Computed values

4H-carborundum (space group P6_3mc), silicon-site technetium (TcSi), 4H polytype, charge +1, spin 1, on the quasi-cubic site of Si, about C3v symmetry, nucleus: Si with 4 C at 1.87 to 1.91 Å, 3.09 Å from the atom with the most spin, mean of 3 alike
functional: PBEsol on HSE06 geometries
net spin on the atom (in its Voronoi cell): 0.022 electrons

m-zirconium(IV) oxide, zirconium-site cobalt (CoZr), charge +1, spin 2, about C1 symmetry, nucleus: Zr with 7 O at 2.04 to 2.28 Å, 3.15 Å from the atom with the most spin
functional: DD-PBE0 on HSE06 geometries
remark: a lower, rearranged state exists; the ground state is unsure
net spin on the atom (in its Voronoi cell): 0.000 electrons

zircon-type hafnium(IV) silicate, defect pair of the hafnium vacancy and a silicon-on-hafnium antisite (VHf–SiHf), charge -1, spin 1/2, about C1 symmetry, nucleus: Si with 4 O at 1.61 to 1.70 Å, 1.7 Å from the atom with the most spin
functional: PBEsol on HSE06 geometries
net spin on the atom (in its Voronoi cell): -0.005 electrons

monoclinic hafnium(IV) oxide (space group P2_1/c), hafnium-site osmium (OsHf), charge -3, spin 1/2, about C1 symmetry, nucleus: Hf with 7 O at 2.06 to 2.32 Å and 1 Os at 2.62 Å, 2.62 Å from the atom with the most spin
functional: PBEsol on HSE06 geometries
remark: this charge is never the stable one
net spin on the atom (in its Voronoi cell): -0.021 electrons

zinc-blende gallium monophosphide, gallium-site osmium (OsGa), charge 0, spin 1/2, about C3v symmetry, nucleus: Ga with 4 P at 2.36 to 2.37 Å, 3.93 Å from the atom with the most spin, mean of 3 alike
functional: PBEsol on HSE06 geometries
net spin on the atom (in its Voronoi cell): 0.037 electrons

hafnium zirconate (space group Pc), defect pair of hafnium-site strontium and oxygen-site nitrogen (SrHf–NO), polar orthorhombic phase, Hf and Zr in alternate (001) planes, charge 0, spin 1/2, on the O site with 2 Hf and 1 Zr at a mean 2.11 Å, about C1 symmetry, nucleus: Hf with 7 O at 2.03 to 2.37 Å, 3.0 Å from the atom with the most spin
functional: HSE
net spin on the atom (in its Voronoi cell): 0.008 electrons
net p spin on the atom (in its PAW sphere): 0.001 electrons
net d spin on the atom (in its PAW sphere): 0.006 electrons

wurtzite aluminium nitride (space group P6_3mc), defect pair of aluminum-site titanium and aluminum-site silicon (TiAl–SiAl), charge -1, spin 3/2, about C1 symmetry, nucleus: Si with 4 N at 1.68 to 1.79 Å, part of the defect, 3.21 Å from the atom with the most spin
functional: r2SCAN on HSE06 geometries
net spin on the atom (in its Voronoi cell): 0.035 electrons

wurtzite gallium mononitride (space group P6_3mc), gallium-site platinum (PtGa), charge -1, spin 1, about C3v symmetry, nucleus: Pt with 4 N at 2.09 to 2.18 Å, part of the defect and with the most spin
functional: DD-PBE0 on HSE06 geometries
net spin on the atom (in its Voronoi cell): 1.138 electrons

wurtzite ZnO (space group P63mc), Ag on Zn's site next to a vacancy of Zn, charge -2, spin 1/2, about Cs symmetry, nucleus: Ag with 4 O at 1.97 to 2.39 Å, part of the defect and with the most spin
functional: DD-PBE0 on HSE06 geometries
net spin on the atom (in its Voronoi cell): 0.449 electrons

β-trisilicon tetranitride, silicon-site mercury (HgSi), charge -1, spin 1/2, about Cs symmetry, nucleus: Si with 4 N at 1.68 to 1.74 Å, 1.68 Å from the atom with the most spin
functional: r2SCAN on HSE06 geometries
net spin on the atom (in its Voronoi cell): -0.002 electrons

diamond cubic elemental silicon (space group Fd-3m), defect pair of a fluorine interstitial and substitutional sulfur (F_i–S_Si), charge 0, spin 1/2, about Cs symmetry, nucleus: Si with 4 Si at 2.36 to 2.37 Å, 5.88 Å from the atom with the most spin, mean of 2 alike
functional: DD-PBE0 on HSE06 geometries
remark: probably depends on the cell's size; sensitive to the k-mesh
net spin on the atom (in its Voronoi cell): 0.007 electrons

rutile titanium(IV) oxide (space group P4_2/mnm), titanium-site iridium (IrTi), charge +3, spin 1, about D2h symmetry, nucleus: Ir with 6 O at 1.88 to 1.89 Å, part of the defect and with the most spin
functional: r2SCAN on HSE06 geometries
remark: the ground state is unsure
net spin on the atom (in its Voronoi cell): 0.970 electrons

zinc-blende GaAs (space group F-43m), Be on Ga's site next to O on As's site, charge -1, spin 1/2, about Cs symmetry, nucleus: Ga with 3 As at 2.46 Å, with the most spin
functional: DD-PBE0 on HSE06 geometries
remark: this charge is never the stable one
net spin on the atom (in its Voronoi cell): 0.358 electrons

A-type lanthanum sesquioxide, defect pair of oxygen-site nitrogen and oxygen-site nitrogen (NO–NO), charge +3, spin 1/2, on the O site with 4 La at a mean 2.39 Å and the O site with 4 La at a mean 2.39 Å, about Ci symmetry, nucleus: La with 6 O at 2.35 to 3.04 Å and 2 N at 2.58 to 2.61 Å, 2.58 Å from the atom with the most spin, mean of 2 alike
functional: HSE
net spin on the atom (in its Voronoi cell): 0.035 electrons
net p spin on the atom (in its PAW sphere): 0.002 electrons
net d spin on the atom (in its PAW sphere): 0.014 electrons
net f spin on the atom (in its PAW sphere): 0.011 electrons

cubic carbon (space group Fd-3m), defect pair of substitutional magnesium and substitutional boron (MgC–BC), charge 0, spin 1/2, about Cs symmetry, nucleus: C with 4 C at 1.50 to 1.56 Å, 1.5 Å from the atom with the most spin, mean of 2 alike
functional: r2SCAN on HSE06 geometries
net spin on the atom (in its Voronoi cell): 0.005 electrons

cubic yttrium sesquioxide (space group Ia-3), defect pair of the yttrium vacancy and yttrium-site germanium (VY–GeY), charge -1, spin 1/2, on the Y site with 6 O at a mean 2.28 Å and the Y site with 6 O at a mean 2.28 Å, about C1 symmetry, nucleus: Y with 6 O at 2.24 to 2.33 Å, 5.05 Å from the atom with the most spin
functional: r2SCAN on HSE06 geometries
remark: this charge is never the stable one
net spin on the atom (in its Voronoi cell): 0.001 electrons